Simulation summary

crystal & system & method & remark & activation energy from the adsorbed state [eV] \\
\hline
α-cristobalite SiO2(101) with 4.9 single silanols per nm² & reaction O-AlEt2* + OH → O-AlEt(OH)* + Et (ligand's substitution by a radical; following O-H* + AlEt3 → O-AlEt2* + C2H6; the grafted Al is bonded to one O and one OH of the surface), 1.63 nm² cell & RPBE//r²SCAN+rVV10 & not checked against measurements; the surface has already gained unpaired spins & 0.16 \\